{"compound": "Si2 Ta1 Zr2", "space_group": "P4/mbm, No. 127", "method": "r²SCAN+SOC", "DOS within ~0.2 eV of EF [states/eV per atom]": 0.392}
{"compound": "Mg6 N1 Si2", "space_group": "Fm3̄m, No. 225", "method": "r²SCAN", "DOS within ~0.2 eV of EF [states/eV per atom]": 0.415}
{"compound": "La2 Si1 Zn1", "space_group": "Amm2, No. 38", "method": "r²SCAN", "DOS within ~0.2 eV of EF [states/eV per atom]": 0.819, "average vF [10⁵ m/s]": 2.342, "ħω_p (directional average) [eV]": 2.167, "mean ρ0 × λ over crystal directions [10⁻¹⁶ Ω m²]": 33.66}
{"compound": "Ag1 Ni1 Pb4", "space_group": "P4/mmm, No. 123", "method": "LDA", "DOS within ~0.2 eV of EF [states/eV per atom]": 0.511}
{"compound": "Ti4AuSiC2", "space_group": "P-6m2", "method": "r²SCAN", "remark": "doubtful: the average over energy may be far from the value at the Fermi level itself, and can even change the other way", "DOS within ~0.2 eV of EF [states/eV per atom]": 0.549}
{"compound": "Ta2PtPd", "space_group": "Amm2", "method": "BEEF-vdW", "DOS within ~0.2 eV of EF [states/eV per atom]": 1.090, "average vF [10⁵ m/s]": 3.268}
{"compound": "Cu1 Ni1", "space_group": "Pm3̄m, No. 221", "method": "AM05+SOC", "DOS within ~0.2 eV of EF [states/eV per atom]": 1.916, "average vF [10⁵ m/s]": 1.664, "maximum local spin moment [μB]": 0.016}
{"compound": "Cu2 Rh1", "space_group": "P3̄m1, No. 164", "method": "r²SCAN", "DOS within ~0.2 eV of EF [states/eV per atom]": 0.822, "average vF [10⁵ m/s]": 3.766, "ħω_p (directional average) [eV]": 6.795, "free-carrier plasma energy in the ab plane [eV]": 7.010, "free-carrier plasma energy in the c direction [eV]": 6.345, "mean ρ0 × λ over crystal directions [10⁻¹⁶ Ω m²]": 7.044}